Calculated properties

Compound	Space group	System	Theory	Result
RbMgBi	P4/nmm	(100)-oriented surface, 4.9 Å film	HSE	surface energy γ 0.3 J m-2
Pb4SnSe5	C2/m	(100)-oriented surface, 12.4 Å film	GGA-PBEsol	VBM depth below vacuum 4.5 eV
FeIr2Pd	R-3m	-	TM	net magnetization 0.6 μB/atom
Y4Sc3	I4/mmm	(101) surface, 6.8 Å film	GGA-PBEsol	theoretical energy gap 0.0 eV